Within LDA, the (001) surface of alpha-MoSi<sub>2</sub> (7.8 Å slab) is found to have a density of states within about 0.2 eV of the Fermi level of 0.462 states/eV per atom.
Within LDA, Ru<sub>2</sub>Al<sub>3</sub> (I4/mmm, tetragonal) is found to have a density of states within about 0.2 eV of the Fermi level of 0.271 states/eV per atom.
Within PBEsol, the (001) surface of MoPt<sub>2</sub> (Immm, orthorhombic) (8.3 Å slab) is found to have a density of states within about 0.2 eV of the Fermi level of 0.894 states/eV per atom.
The (110) surface of AuAgZn2 (Fm-3m) (8.8 Å film) was studied in r2SCAN+rVV10, where its density of states within about 0.2 eV of the Fermi level equals 0.279 states/eV per atom.